Simulation summary

formula & symmetry & system & functional & remark & substitution energy [eV] \\
\hline
zinc metasilicate ilmenite & - & Sb substituting for Si, 1 out of 8 & vdW-DF-C09 & doubtful: it includes the strain energy of another functional's geometry & 6.90 \\
permingeatite (Cu$_{3}$SbSe$_{4}$) & - & Bi substituting for Cu (site 2 of 2), 1 out of 24 & SG4 & doubtful: it includes the strain energy of another functional's geometry & 0.98 \\
corundum-type titanium(III) oxide & R$\bar{3}$c, No. 167 & Nb substituting for Ti, 1 out of 16 & r²SCAN & - & 2.28 \\
Pt$_{2}$B & P6$_{3}$/mmc, No. 194 & Ni substituting for Pt, 1 out of 16 & AM05 & doubtful: it includes the strain energy of another functional's geometry & 0.16 \\
ZnCaGe & P6$_{3}$/mmc, No. 194 & Ni substituting for Zn, 1 out of 8 & LDA & - & 0.48 \\
Cu$_{2}$SrGeSe$_{4}$ & Ama2, No. 40 & Ga substituting for Ge, 1 out of 4 & PBEsol & - & -0.50 \\
SnGe$_{3}$Se$_{3}$Te & R3m, No. 160 & Sb substituting for Sn, 1 out of 4 & optB88-vdW & doubtful: it includes the strain energy of another functional's geometry & 1.21 \\
Bi$_{4}$La$_{3}$Ca & Pm$\bar{3}$m, No. 221 & Y substituting for La, 1 out of 12 & SOGGA & doubtful: it includes the strain energy of another functional's geometry & 0.23 \\
ZnWO4 & P2/c & Sc substituting for Zn, 1 in 4 & N12 & doubtful: it includes the strain energy of another functional's geometry & -3.64 \\
Al$_{7}$P$_{6}$As & Imm2, No. 44 & Sn substituting for Al (site 1 of 4), 1 out of 14 & PET-OMat-S (machine-learned potential) & - & 1.49 \\
ZnHgMg$_{2}$Te$_{4}$ & P$\bar{4}$m2, No. 115 & Cd substituting for Zn, 1 out of 4 & BLYP & doubtful: it includes the strain energy of another functional's geometry & -0.11 \\
beta-gallium nitride & - & B substituting for Ga, 1 out of 16 & PET-OMat-S (machine-learned potential) & - & 0.25 \\
Pb7S3Se3Te & P1 & Ga substituting for Pb (site 2 of 7), 1 in 14 & MACE-MPA-0 (machine-learned potential) & - & 0.51 \\
GaZnBa & P$\bar{6}$m2, No. 187 & Si substituting for Ga, 1 out of 8 & PBEsol & - & -0.29 \\
Ti$_{2}$Zr$_{3}$N$_{5}$ & C2/m, No. 12 & Hf substituting for Zr (site 1 of 2), 1 out of 15 & HSE06 & - & 0.06 \\
AlZr$_{3}$C$_{2}$ MAX phase & P6$_{3}$/mmc, No. 194 & Pd substituting for Al, 1 out of 6 & r²SCAN & - & 0.05 \\